Simulation summary

We ran r²SCAN+rVV10 on Zr3Se4Te2 (P-3m1, trigonal) and found that its ΔH_f is -1.40 eV per atom.